Computed values

formula	space group	theory	remark	result
ScCuBe4 intermetallic	Cmmm	r2SCAN, harmonic	-	lowest optical phonon at Γ (negative if imaginary) by r2SCAN 188 cm⁻¹; highest phonon at Γ without the LO shift by r2SCAN 671 cm⁻¹; lowest phonon among the waves that double the cell (negative if imaginary) by r2SCAN 117 cm⁻¹; most imaginary phonon (negative, or 0 if there is none) by r2SCAN 0 cm⁻¹; top of the phonon spectrum by r2SCAN 702 cm⁻¹; mean phonon frequency by r2SCAN 380 cm⁻¹
Ba2CuPO	P63/mmc	HSE06	-	calculated least direct gap 1.23 eV
protactinium ruthenium boride PaRuB2	Pnma	r²SCAN	the magnetic order is undecided	largest atomic moment 0.30 μB; magnetisation 0.11 T; size of the spin polarisation at Fermi level 41 %; lead of parallel spins over the best other order 3 meV per magnetic atom
ZnBr3Cl	C2/c	r2SCAN+rVV10	-	density 3.69 g/cm³; energy above competing phases 37 meV/atom; cohesive energy 2.16 eV/atom
rubidium calcium lutetium fluoride Rb7CaLu6F27	R3	r²SCAN	-	electronic permittivity 2.13; lowest optical vibration at Γ 15 cm⁻¹; highest vibration at Γ, with the longitudinal shift 533 cm⁻¹
KSrPd3Au intermetallic	R3m	r²SCAN	-	energy above competing phases -8 meV/atom; states at Fermi level 0.28 per eV per atom
Sr7Ag3 intermetallic	P63mc	PBEsol, at 300 K with vibrations	-	volume at 300 K with vibrations by PBEsol 38.98 Å³ per atom
Na2NiP2	Cmcm	r2SCAN+rVV10	-	lowest optical vibration at Γ 70 cm⁻¹; highest vibration at Γ, with the longitudinal shift 497 cm⁻¹
potassium beryllium chloride KBeCl3	R3m	HSE06	-	volume 29.4 Å³/atom
thorium ditelluride	P4/nmm	r2SCAN+rVV10	-	density 8.35 g/cm³; energy above competing phases 118 meV/atom; cohesive energy 5.09 eV/atom
tantalum palladium antimonide Ta6PdSb	Pm-3	r²SCAN	-	magnetic moment 0.00 μB/atom
K2GeCl6	I4/m	r2SCAN+rVV10	-	volume 25.0 Å³/atom